| Crystal | Symmetry | System | Functional | Remark | Result |
|---|---|---|---|---|---|
| m-Hf0.5Zr0.5O2 (100) slab in vacuum (P21/c, 4 cation layers) | - | Hf/Zr/Hf/Zr plane sequence, bare faces | LDA on r2SCAN+rVV10 geometries | not checked against measurements | γ_surf (mean of both faces) 1.91 J m⁻²; excess energy over the monoclinic bulk crystal (space group P21/c) 818.0 meV per cation; unsigned vacuum potential jump ΔV_vac between opposite faces 0.00 eV |
| freestanding HfO2 membrane with (001) faces and 6 cation layers, derived from the tetragonal P42/nmc polymorph | - | indexed in a 3.6 × 3.6 × 5.2 Å basis, double-sided replacement of oxygen with NH, 2 per side per 25 Å² cell | LDA on r2SCAN+rVV10 geometries | not checked against measurements; it may have no barrier to the lower form; only metastable | γ_surf (mean of both faces, relative to the crystal and free NH3 and H2O at 0 K) 3.01 J m⁻²; energy with respect to the bulk monoclinic (P21/c) phase and isolated NH3 and H2O molecules at 0 K 909.9 meV per cation; formation energy per NH replacing one O of the pristine slab, using NH3 and producing H2O (negative if favorable) 0.999 eV |
| rhodium aluminide (RhAl) | Pm-3m | (110) surface | optB88-vdW//rev-vdW-DF2 | not checked against measurements | γ_surf 1.82 J m⁻² |
| freestanding ZrO2 membrane with (110) faces and 6 cation layers, derived from the tetragonal P42/nmc polymorph | - | Miller indices referred to a 3.6 × 3.6 × 5.2 Å cell, 2×1 surface cell, clean surfaces, symmetry-constrained | PBEsol on r2SCAN+rVV10 geometries | not checked against measurements; keeps its phase only while its symmetry is held | γ_surf (mean of both faces) 1.65 J m⁻²; excess energy over the monoclinic bulk crystal (space group P21/c) 533.1 meV per cation; unsigned vacuum potential jump ΔV_vac between opposite faces 0.00 eV |
| PtSi | Pnma | (102) surface, outer planes as cut: Pt/Si/Pt/Si at depths of 0.0/0.6/0.7/1.0 Å, axes: 5.7 × 3.6 × 6.0 Å | r2SCAN+rVV10//rev-vdW-DF2 | not checked against measurements | γ_surf 1.93 J m⁻² |
| TiSi | Pnma | (100) surface, outer planes as cut: Ti/Si/Si/Ti at depths of 0.0/0.9/1.4/2.3 Å, axes: 6.5 × 3.6 × 5.0 Å | rev-vdW-DF2 | not checked against measurements | γ_surf 2.58 J m⁻² |
| a free-standing (110) film of 8 cation layers cut from cubic (fluorite, Fm-3m) CeO2 | - | with 2 HF taken up on each face per 42 Å² cell | one-shot HSE06 on r2SCAN+rVV10 orbitals and geometries | not checked against measurements | γ_surf (mean of both faces, relative to the crystal and free HF at 0 K) -0.10 J m⁻²; energy relative to the bulk cubic (fluorite, Fm-3m) phase and free HF at 0 K -33.8 meV per cation; adsorption energy per HF relative to the bare film (negative if favorable) -1.646 eV |
| freestanding (100)-oriented rutile TiO2 (P42/mnm) film 6 cation layers thick | - | 1 adsorbed NH3 per face in a 2×2 cell (54 Å²) | PBEsol on r2SCAN+rVV10 geometries | not checked against measurements | γ_surf (mean of both faces, relative to the crystal and free NH3 at 0 K) 0.44 J m⁻²; adsorption energy per NH3 relative to the bare film (negative if favorable) -1.264 eV |
| freestanding (0001)-oriented film of wurtzite ZnO (P63mc, 2 cation layers thick) | - | 2×2 supercell, 2 F⁻ adsorbed on the positive surface and as many H⁺ on the negative surface per 36 Å² cell | one-shot HSE06 on r2SCAN+rVV10 orbitals and geometries | not checked against measurements | γ_surf (mean of both faces, relative to the crystal and free HF at 0 K) 0.24 J m⁻²; 0 K formation energy E_form relative to wurtzite bulk (P63mc) and HF(g) 137.7 meV per cation |
| substrate-free film of 7 cation planes cut parallel to (110) from a halite-type GaN crystal (Fm-3m) | - | clean slab | one-shot HSE06 on r2SCAN+rVV10 orbitals and geometries | not checked against measurements; unsure, as the film's gap is nearly or fully closed in r2SCAN+rVV10; it may have no barrier to the lower form; only metastable | γ_surf (mean of both faces) 2.11 J m⁻²; energy referenced to the bulk hexagonal wurtzite (P63mc) crystal 1445.5 meV per cation |
| freestanding Ga2O3 membrane with (100) faces and 3 cation layers, taken from the β polymorph (C2/m) | - | pristine surface, indexed using lattice parameters 12.2, 3.0 and 5.8 Å | PBEsol on r2SCAN+rVV10 geometries | not checked against measurements | γ_surf (mean of both faces) 0.82 J m⁻²; energy relative to the bulk β (C2/m) phase 300.1 meV per cation; unsigned vacuum potential jump ΔV_vac between opposite faces 1.86 eV |